Calculated properties

HSE predicts that a W-for-Ga substitution (W_Ga) in cubic ordered Ga0.875Al0.125As (space group F-43m) (an ordered alloy, on the 4a site with 4 As neighbours at a mean 2.46 Å) has a d_min(W–As), q = 0 of 2.47 Å, an off-center distance of the W dopant, charge state 0 of 0.09 Å, a d_min(W–As), q = -1 of 2.42 Å and an off-center distance of the W dopant, charge state -1 of 0.04 Å.
HSE predicts that a W-for-Al substitution (W_Al) in cubic ordered In0.25Al0.75As (space group P-43m) (an ordered alloy) has a d_min(W–As), q = +2 of 2.43 Å, an off-center distance of the W dopant, charge state +2 of 0.02 Å, a d_min(W–As), q = +1 of 2.47 Å, an off-center distance of the W dopant, charge state +1 of 0.01 Å, a d_min(W–As), q = 0 of 2.51 Å and an off-center distance of the W dopant, charge state 0 of 0.02 Å.